First-principles data

Formula & System & Method & Remark & Result \\
\hline
MoOCl$_{4}$* + B* -> MoOCl$_{3}$* + BCl* on Mo (110) & - & harmonic transition-state theory on r2SCAN+rVV10//rev-vdW-DF2 & the same calculation in rev-vdW-DF2 missed its lab check on barriers; the barrier may be far too high, as the path may not begin at the reactant's lowest pose & common logarithm of the rate constant of the forward reaction in s⁻¹ per site, at 200 °C and unit coverages 3.2; common logarithm of the rate constant of the forward reaction in s⁻¹ per site, at 300 °C and unit coverages 4.9; common logarithm of the rate constant of the forward reaction in s⁻¹ per site, at 400 °C and unit coverages 6.1; log10(k$_{rev}$/s⁻¹) at 300 °C, per site at unit coverages 2.2 \\
NH$_{2}$NH(ad) → NHNH(ad) + H(ad) on β-Mo$_{2}$N(001) (Mo/N-terminated) & - & harmonic transition-state theory on r2SCAN+rVV10//rev-vdW-DF2 & the same calculation in rev-vdW-DF2 missed its lab check on barriers & base-10 logarithm of the forward reaction rate constant in s⁻¹ at 200 °C 5.5; base-10 logarithm of the forward reaction rate constant in s⁻¹ at 300 °C 6.9; base-10 logarithm of the forward reaction rate constant in s⁻¹ at 400 °C 7.8; log10(k$_{rev}$/s⁻¹) at 300 °C, per site at unit coverages -1.0 \\
SiHCl(ads) → SiH(ads) + Cl(ads) on CoSi(100) with mixed Co/Si termination & - & harmonic transition-state theory on RPBE//rev-vdW-DF2 & - & base-10 logarithm of the forward reaction rate constant in s⁻¹ at 200 °C 10.5; base-10 logarithm of the forward reaction rate constant in s⁻¹ at 300 °C 10.9; base-10 logarithm of the forward reaction rate constant in s⁻¹ at 400 °C 11.2; log10(k$_{rev}$/s⁻¹) at 300 °C, per site at unit coverages 11.2 \\
reaction SiCl* → Cl* + Si* on Mo/Si-terminated tetragonal MoSi2(110) & - & harmonic transition-state theory on optB88-vdW//rev-vdW-DF2 & the same calculation in rev-vdW-DF2 missed its lab check on barriers; an earlier saddle may be higher & base-10 logarithm of the forward reaction rate constant in s⁻¹ at 200 °C 12.1; base-10 logarithm of the forward reaction rate constant in s⁻¹ at 300 °C 12.1; base-10 logarithm of the forward reaction rate constant in s⁻¹ at 400 °C 12.2; log10(k$_{rev}$/s⁻¹) at 300 °C, per site at unit coverages 8.4 \\
the reaction CH2CNCH* + O* → CHCNCH* + OH* on Ir(111) & - & harmonic transition-state theory on optB88-vdW//rev-vdW-DF2 & the same calculation in rev-vdW-DF2 missed its lab check on barriers & common logarithm of the rate constant of the forward reaction in s⁻¹ per site, at 200 °C and unit coverages 1.7; common logarithm of the rate constant of the forward reaction in s⁻¹ per site, at 300 °C and unit coverages 3.7; common logarithm of the rate constant of the forward reaction in s⁻¹ per site, at 400 °C and unit coverages 5.1; log10(k$_{rev}$/s⁻¹) at 300 °C, per site at unit coverages 4.3 \\
surface reaction Al(CH$_{3}$)Cl_ads → AlCl_ads + CH$_{3}$_ads at the Al/Ni-terminated (110) surface of NiAl & - & harmonic transition-state theory on rev-vdW-DF2 & this method missed its lab check on barriers & base-10 logarithm of the forward reaction rate constant in s⁻¹ at 200 °C 4.1; base-10 logarithm of the forward reaction rate constant in s⁻¹ at 300 °C 5.5; base-10 logarithm of the forward reaction rate constant in s⁻¹ at 400 °C 6.4; log10(k$_{rev}$/s⁻¹) at 300 °C, per site at unit coverages 11.2 \\
dissociation of adsorbed Ni(CH$_{2}$CHCH$_{2}$) into adsorbed Ni(CH$_{2}$CHCH) and an adsorbed H atom on Ni-terminated δ-Ni$_{2}$Si(100) (axes b < a < c) & - & harmonic transition-state theory on optB88-vdW//rev-vdW-DF2 & the same calculation in rev-vdW-DF2 missed its lab check on barriers & base-10 logarithm of the forward reaction rate constant in s⁻¹ at 200 °C 4.9; base-10 logarithm of the forward reaction rate constant in s⁻¹ at 300 °C 6.3; base-10 logarithm of the forward reaction rate constant in s⁻¹ at 400 °C 7.3; log10(k$_{rev}$/s⁻¹) at 300 °C, per site at unit coverages 10.6 \\
the reaction chain-C6* → CCCC* + C2* on Al/Co-terminated CoAl(110) & chain-C6: a chain of bare carbon atoms & harmonic transition-state theory on optB88-vdW//rev-vdW-DF2 & the same calculation in rev-vdW-DF2 missed its lab check on barriers; the barrier may be too low, as DFT didn't follow the whole path & base-10 logarithm of the forward reaction rate constant in s⁻¹ at 200 °C -4.1; base-10 logarithm of the forward reaction rate constant in s⁻¹ at 300 °C -1.4; base-10 logarithm of the forward reaction rate constant in s⁻¹ at 400 °C 0.5 \\
the reaction cyclo[CH2CH2CHCHCH]* → CpH* + H* on Pt(111) & - & harmonic transition-state theory on RPBE//rev-vdW-DF2 & - & base-10 logarithm of the forward reaction rate constant in s⁻¹ at 200 °C 5.0; base-10 logarithm of the forward reaction rate constant in s⁻¹ at 300 °C 6.3; base-10 logarithm of the forward reaction rate constant in s⁻¹ at 400 °C 7.3; log10(k$_{rev}$/s⁻¹) at 300 °C, per site at unit coverages 5.5 \\
CH$_{2}$NH$_{2}$(ads) → CH$_{2}$NH(ads) + H(ads) on HfN(100) with mixed Hf/N termination & - & harmonic transition-state theory on rev-vdW-DF2 & this method missed its lab check on barriers; the program warned about an electronic state; the barrier may be too low, as DFT didn't follow the whole path & base-10 logarithm of the forward reaction rate constant in s⁻¹ at 200 °C 1.7; base-10 logarithm of the forward reaction rate constant in s⁻¹ at 300 °C 3.6; base-10 logarithm of the forward reaction rate constant in s⁻¹ at 400 °C 4.9; log10(k$_{rev}$/s⁻¹) at 300 °C, per site at unit coverages 0.9 \\
reaction Ru(acac)2(CO)2* → Ru(CH3C(O)CHC(CH2)O)(acac)(CO)2* + H* on Ru(10-15) & acac: acetylacetonate & harmonic transition-state theory on rev-vdW-DF2 & this method missed its lab check on barriers & base-10 logarithm of the forward reaction rate constant in s⁻¹ at 200 °C 10.6; base-10 logarithm of the forward reaction rate constant in s⁻¹ at 300 °C 10.9; base-10 logarithm of the forward reaction rate constant in s⁻¹ at 400 °C 11.1; log10(k$_{rev}$/s⁻¹) at 300 °C, per site at unit coverages -9.5; log10 of the reactive uptake coefficient per gas-surface collision at T = 300 °C 0.0 \\
the reaction CH2NH2* → CH2NH* + H* on Ru/Si-terminated CsCl-type RuSi(110) & - & harmonic transition-state theory on RPBE//rev-vdW-DF2 & - & base-10 logarithm of the forward reaction rate constant in s⁻¹ at 200 °C 1.0; base-10 logarithm of the forward reaction rate constant in s⁻¹ at 300 °C 3.1; base-10 logarithm of the forward reaction rate constant in s⁻¹ at 400 °C 4.6; log10(k$_{rev}$/s⁻¹) at 300 °C, per site at unit coverages 6.0 \\
CH$_{3}$NH$_{2}$(ads) → CH$_{3}$NH(ads) + H(ads) on the Rh(111) surface & - & harmonic transition-state theory on RPBE//rev-vdW-DF2 & - & base-10 logarithm of the forward reaction rate constant in s⁻¹ at 200 °C 1.0; base-10 logarithm of the forward reaction rate constant in s⁻¹ at 300 °C 3.2; base-10 logarithm of the forward reaction rate constant in s⁻¹ at 400 °C 4.7; log10(k$_{rev}$/s⁻¹) at 300 °C, per site at unit coverages 4.9; log10 of the reactive uptake coefficient per gas-surface collision at T = 300 °C -8.9 \\
dissociation of adsorbed SiHI into SiI* and H* on Si-terminated CoSi$_{2}$(111) & - & harmonic transition-state theory on r2SCAN+rVV10//rev-vdW-DF2 & the same calculation in rev-vdW-DF2 missed its lab check on barriers & base-10 logarithm of the forward reaction rate constant in s⁻¹ at 200 °C 4.7; base-10 logarithm of the forward reaction rate constant in s⁻¹ at 300 °C 6.2; base-10 logarithm of the forward reaction rate constant in s⁻¹ at 400 °C 7.3; log10(k$_{rev}$/s⁻¹) at 300 °C, per site at unit coverages 2.8 \\
surface reaction cyclo[CH(SiCl)CHCHCHCH](ads) → Cp(ads) + SiCl(ads) on Si-terminated IrSi(011) in the b < a < c setting & - & harmonic transition-state theory on optB88-vdW//rev-vdW-DF2 & the same calculation in rev-vdW-DF2 missed its lab check on barriers & base-10 logarithm of the forward reaction rate constant in s⁻¹ at 200 °C 6.2; base-10 logarithm of the forward reaction rate constant in s⁻¹ at 300 °C 7.5; base-10 logarithm of the forward reaction rate constant in s⁻¹ at 400 °C 8.4; log10(k$_{rev}$/s⁻¹) at 300 °C, per site at unit coverages 8.7 \\
dissociation of adsorbed CH$_{3}$CH$_{2}$CH$_{2}$ into CH$_{3}$CH$_{2}$CH* and H* on Al-terminated Al$_{3}$Ti(110) & - & harmonic transition-state theory on rev-vdW-DF2 & this method missed its lab check on barriers & base-10 logarithm of the forward reaction rate constant in s⁻¹ at 200 °C 3.7; base-10 logarithm of the forward reaction rate constant in s⁻¹ at 300 °C 5.2; base-10 logarithm of the forward reaction rate constant in s⁻¹ at 400 °C 6.4; log10(k$_{rev}$/s⁻¹) at 300 °C, per site at unit coverages 6.4 \\
Langmuir–Hinshelwood step cyclo[C(O)CH$_{2}$CHCHCHCH$_{2}$CH$_{2}$CH](a) + O(a) → cyclo[C(O)CH$_{2}$CHCHCHCHCH$_{2}$CH](a) + OH(a) over Cu(111) & - & harmonic transition-state theory on optB88-vdW//rev-vdW-DF2 & the same calculation in rev-vdW-DF2 missed its lab check on barriers & common logarithm of the rate constant of the forward reaction in s⁻¹ per site, at 200 °C and unit coverages 8.5; common logarithm of the rate constant of the forward reaction in s⁻¹ per site, at 300 °C and unit coverages 9.3; common logarithm of the rate constant of the forward reaction in s⁻¹ per site, at 400 °C and unit coverages 9.9; log10(k$_{rev}$/s⁻¹) at 300 °C, per site at unit coverages 5.9 \\
CH$_{3}$CH$_{2}$OH(ads) → CH$_{3}$CH$_{2}$O(ads) + H(ads) on the Ni(111) surface & - & harmonic transition-state theory on rev-vdW-DF2 & this method missed its lab check on barriers & base-10 logarithm of the forward reaction rate constant in s⁻¹ at 200 °C 5.8; base-10 logarithm of the forward reaction rate constant in s⁻¹ at 300 °C 7.0; base-10 logarithm of the forward reaction rate constant in s⁻¹ at 400 °C 7.9; log10(k$_{rev}$/s⁻¹) at 300 °C, per site at unit coverages 1.6; log10 of the reactive uptake coefficient per gas-surface collision at T = 300 °C -3.9 \\
the reaction Al(N(CH3)2)Cl* → AlCl* + N(CH3)2* on Al-terminated Al3Ta(110) & - & harmonic transition-state theory on RPBE//rev-vdW-DF2 & - & base-10 logarithm of the forward reaction rate constant in s⁻¹ at 200 °C 2.2; base-10 logarithm of the forward reaction rate constant in s⁻¹ at 300 °C 4.1; base-10 logarithm of the forward reaction rate constant in s⁻¹ at 400 °C 5.5; log10(k$_{rev}$/s⁻¹) at 300 °C, per site at unit coverages 9.1 \\
the reaction Al(C2H5)3F* + TiF3* → Al(C2H5)2F* + Ti(C2H5)F3* on Al-terminated γ-TiAl(110) & - & harmonic transition-state theory on RPBE//rev-vdW-DF2 & may include the slab's own magnetism; a lower minimum lies just before the saddle & common logarithm of the rate constant of the forward reaction in s⁻¹ per site, at 200 °C and unit coverages 3.6; common logarithm of the rate constant of the forward reaction in s⁻¹ per site, at 300 °C and unit coverages 5.2; common logarithm of the rate constant of the forward reaction in s⁻¹ per site, at 400 °C and unit coverages 6.3 \\
the reaction SiH2Br2* → SiHBr2* + H* on Si-terminated TaSi2(10-12) & - & harmonic transition-state theory on optB88-vdW//rev-vdW-DF2 & the same calculation in rev-vdW-DF2 missed its lab check on barriers; it probably has a faster way to split & base-10 logarithm of the forward reaction rate constant in s⁻¹ at 200 °C 13.0; base-10 logarithm of the forward reaction rate constant in s⁻¹ at 300 °C 13.1; base-10 logarithm of the forward reaction rate constant in s⁻¹ at 400 °C 13.1; log10(k$_{rev}$/s⁻¹) at 300 °C, per site at unit coverages 9.2; log10 of the reactive uptake coefficient per gas-surface collision at T = 300 °C 0.0 \\
CHNH(ads) → CNH(ads) + H(ads) on NiSi(111) with mixed Ni/Si termination & - & harmonic transition-state theory on optB88-vdW//rev-vdW-DF2 & the same calculation in rev-vdW-DF2 missed its lab check on barriers & base-10 logarithm of the forward reaction rate constant in s⁻¹ at 200 °C -2.2; base-10 logarithm of the forward reaction rate constant in s⁻¹ at 300 °C 0.6; base-10 logarithm of the forward reaction rate constant in s⁻¹ at 400 °C 2.6; log10(k$_{rev}$/s⁻¹) at 300 °C, per site at unit coverages 2.6 \\
NH$_{2}$(ads) → NH(ads) + H(ads) on IrAl(110) with mixed Al/Ir termination & - & harmonic transition-state theory on optB88-vdW//rev-vdW-DF2 & the same calculation in rev-vdW-DF2 missed its lab check on barriers & base-10 logarithm of the forward reaction rate constant in s⁻¹ at 200 °C 4.0; base-10 logarithm of the forward reaction rate constant in s⁻¹ at 300 °C 5.7; base-10 logarithm of the forward reaction rate constant in s⁻¹ at 400 °C 6.8; log10(k$_{rev}$/s⁻¹) at 300 °C, per site at unit coverages 1.9 \\
the reaction SiI* + H* → HI* + Si* on Si-terminated Mo5Si3(110) & - & harmonic transition-state theory on r2SCAN+rVV10//rev-vdW-DF2 & the same calculation in rev-vdW-DF2 missed its lab check on barriers & common logarithm of the rate constant of the forward reaction in s⁻¹ per site, at 200 °C and unit coverages -8.5; common logarithm of the rate constant of the forward reaction in s⁻¹ per site, at 300 °C and unit coverages -4.6; common logarithm of the rate constant of the forward reaction in s⁻¹ per site, at 400 °C and unit coverages -1.9; log10(k$_{rev}$/s⁻¹) at 300 °C, per site at unit coverages 9.7 \\
the reaction SiH* → H* + Si* on Sc/Si-terminated ScSi(010) (axes c < a < b) & - & harmonic transition-state theory on r2SCAN+rVV10//rev-vdW-DF2 & the same calculation in rev-vdW-DF2 missed its lab check on barriers; the program warned about an electronic state & base-10 logarithm of the forward reaction rate constant in s⁻¹ at 200 °C 8.8; base-10 logarithm of the forward reaction rate constant in s⁻¹ at 300 °C 9.5; base-10 logarithm of the forward reaction rate constant in s⁻¹ at 400 °C 10.1; log10(k$_{rev}$/s⁻¹) at 300 °C, per site at unit coverages 7.4 \\
dissociation of adsorbed CH$_{2}$CHNCH$_{2}$ into CH$_{2}$CNCH$_{2}$* and H* on Si-terminated NiSi$_{2}$(111) & - & harmonic transition-state theory on RPBE//rev-vdW-DF2 & - & base-10 logarithm of the forward reaction rate constant in s⁻¹ at 200 °C -0.1; base-10 logarithm of the forward reaction rate constant in s⁻¹ at 300 °C 2.2; base-10 logarithm of the forward reaction rate constant in s⁻¹ at 400 °C 3.9; log10(k$_{rev}$/s⁻¹) at 300 °C, per site at unit coverages 7.0; log10 of the reactive uptake coefficient per gas-surface collision at T = 300 °C -7.8 \\
formation of SiN(C(CH$_{3}$)(NCH$_{3}$))(CH$_{3}$)* and I* from SiIN(C(CH$_{3}$)(NCH$_{3}$))(CH$_{3}$)* on the Si-terminated (011) facet of RhSi in the MnP structure (indexed with b < a < c) & - & harmonic transition-state theory on rev-vdW-DF2 & this method missed its lab check on barriers & base-10 logarithm of the forward reaction rate constant in s⁻¹ at 200 °C 10.2; base-10 logarithm of the forward reaction rate constant in s⁻¹ at 300 °C 10.7; base-10 logarithm of the forward reaction rate constant in s⁻¹ at 400 °C 11.1; log10(k$_{rev}$/s⁻¹) at 300 °C, per site at unit coverages 9.6 \\
surface reaction CH$_{2}$C(CH)CH$_{2}$_ads → CH$_{2}$CCH$_{2}$_ads + CH_ads at the Al/Rh-terminated (110) surface of RhAl & - & harmonic transition-state theory on optB88-vdW//rev-vdW-DF2 & the same calculation in rev-vdW-DF2 missed its lab check on barriers; the saddle has no imaginary mode on a rigid slab & base-10 logarithm of the forward reaction rate constant in s⁻¹ at 200 °C 5.3; base-10 logarithm of the forward reaction rate constant in s⁻¹ at 300 °C 6.8; base-10 logarithm of the forward reaction rate constant in s⁻¹ at 400 °C 7.8; log10(k$_{rev}$/s⁻¹) at 300 °C, per site at unit coverages 8.5 \\
the reaction Ti(NH2)(HI)I2* → Ti(NH2)I2* + HI* on N/Ti-terminated TiN(100) & - & harmonic transition-state theory on RPBE//rev-vdW-DF2 & a bond is so stretched that an adsorbate may be little more than its pieces; the path may not begin at the reactant's pose & base-10 logarithm of the forward reaction rate constant in s⁻¹ at 200 °C 10.5; base-10 logarithm of the forward reaction rate constant in s⁻¹ at 300 °C 10.8; base-10 logarithm of the forward reaction rate constant in s⁻¹ at 400 °C 11.0 \\
the reaction MoOI4* → MoI4* + O* on Si-terminated Mo3Si(110) & - & harmonic transition-state theory on r2SCAN+rVV10//rev-vdW-DF2 & the same calculation in rev-vdW-DF2 missed its lab check on barriers & base-10 logarithm of the forward reaction rate constant in s⁻¹ at 200 °C 6.9; base-10 logarithm of the forward reaction rate constant in s⁻¹ at 300 °C 7.9; base-10 logarithm of the forward reaction rate constant in s⁻¹ at 400 °C 8.7; log10(k$_{rev}$/s⁻¹) at 300 °C, per site at unit coverages 5.8; log10 of the reactive uptake coefficient per gas-surface collision at T = 300 °C 0.0 \\
the reaction C2H5* → C2H4* + H* on Si-terminated ZrSi2(021) (axes c < a < b) & - & harmonic transition-state theory on optB88-vdW//rev-vdW-DF2 & the same calculation in rev-vdW-DF2 missed its lab check on barriers & base-10 logarithm of the forward reaction rate constant in s⁻¹ at 200 °C -2.9; base-10 logarithm of the forward reaction rate constant in s⁻¹ at 300 °C -0.1; base-10 logarithm of the forward reaction rate constant in s⁻¹ at 400 °C 1.8; log10(k$_{rev}$/s⁻¹) at 300 °C, per site at unit coverages 2.3 \\